DFT results

[r2SCAN] InGaSbP (space group Cm): density = 5.184 g/cm³, average nearest-neighbor distance = 2.499 Å, length of lattice vector a = 15.92 Å, unit-cell parameter b = 4.214 Å, unit-cell edge length c = 10.05 Å, β (conventional cell) = 106.0 deg
[r2SCAN] orthorhombic KRbZnSnTe4 (space group I222, #23): density = 4.865 g/cm³, average nearest-neighbor distance = 2.944 Å, length of lattice vector a = 7.196 Å, unit-cell parameter b = 8.806 Å, unit-cell edge length c = 8.823 Å, mean bond length at the Rb site for 10-fold coordination = 3.717 Å